DFT results

SmBi₃O₄Cl₄(001) surface in Pmm2, #25 by DFT (r2SCAN) => γ_surf 0.1 J m⁻²
Nb-Mo-Os compound Nb₆Mo₅Os in Immm, #71, (121) surface by DFT (r2SCAN) => γ_surf 3.1 J m⁻²
Cs₁₀TaAsS₈Cl₄(110) surface in Imm2, #44 by DFT (r2SCAN) => γ_surf 0.2 J m⁻²
zirconium carbide Zr₈C₅ in R3̄m, #166, (011̄2) surface by DFT (r2SCAN) => γ_surf 1.8 J m⁻²
Mo2Co3Si in P63/mmc, (0001) surface by DFT (r2SCAN) => γ_surf 2.8 J m⁻²
L12 MgAg₃(111) surface by DFT (r2SCAN) => γ_surf 0.9 J m⁻²
barium tungsten oxide BaW₂O₆ in Cmcm, #63, (100) surface by DFT (r2SCAN) => γ_surf 1.1 J m⁻²
Sc5Co2 in C2/c, (30-1) surface, no spin by DFT (r2SCAN) => γ_surf 1.4 J m⁻²
Fe-Pt-Ga compound Fe₅Pt₆Ga in Immm, #71, (123) surface by DFT (r2SCAN) => γ_surf 1.7 J m⁻²
B20 iron monogermanide(201) surface in P2₁3, #198 by DFT (r2SCAN) => γ_surf 1.1 J m⁻²
CdGeN2 in Pmc21, (110) surface by DFT (r2SCAN) => γ_surf 1.3 J m⁻²
niobium germanide Nb₅Ge₄ in Pnma, #62, (101) surface by DFT (r2SCAN) => γ_surf 1.5 J m⁻²
YRu₂SiC(001) surface in Cmcm, #63 by r²SCAN+rVV10 => γ_surf 2.5 J m⁻²
CuGa₃(NO₂)₄(NO₃)₁₆(100) surface in C2, #5 by r²SCAN+rVV10 => γ_surf 0.2 J m⁻²
B-Nb2O5 in C2/c, (11-1) surface by DFT (r2SCAN) => γ_surf 0.9 J m⁻²
silver uranium fluoride AgUF₆ in P4₂/mcm, #132, (110) surface by r²SCAN+rVV10 => γ_surf 0.3 J m⁻²
tantalum niobium telluride Ta₂NbTe₆ in C2/m, #12, (201̄) surface by vdW-DF3-opt2 => γ_surf 0.2 J m⁻²
kappa-Hf₉W₄B(0001) surface by DFT (r2SCAN) => γ_surf 2.7 J m⁻²
PrPt5 in P6/mmm, (10-10) surface by DFT (r2SCAN) => γ_surf 1.7 J m⁻²
titanium platinum silicide TiPtSi in Pnma, #62, (100) surface by r²SCAN+rVV10 => γ_surf 2.7 J m⁻²
barium indium arsenide Ba₃InAs₃ in Pnma, #62, (001) surface by DFT (r2SCAN) => γ_surf 0.4 J m⁻²
calcium nickel palladium oxide CaNiPd₃O₈ in R3̄m, #166, (0001) surface by DFT (r2SCAN) => γ_surf 0.8 J m⁻²
Sc5Si6 in Cmmm, (151) surface by DFT (r2SCAN) => γ_surf 1.2 J m⁻²
silver(I) perrhenate scheelite(213) surface by DFT (r2SCAN) => γ_surf 0.3 J m⁻²